Compound; Case; Functional; Result
P42/nmc tetragonal ZrO2, Ca on 6.25% of cation sites, compensating O vacancies on 3.12% of O sites; coherent with the (111) plane of the polar phase at 0% biaxial strain, in its own most stable orientation, one SQS supercell (Zr30Ca2O62); r2SCAN+rVV10; "unit-cell volume per cation site 33.81 Å^3; σ∥ (mean in-plane stress, tensile positive) 0.9 GPa"
rock salt Al0.75Sc0.25N with P on 2.08% of the anion sites; zero stress, one Al36Sc12PN47 special quasirandom structure (SQS); r2SCAN+rVV10; unit-cell volume per cation site 18.45 Å^3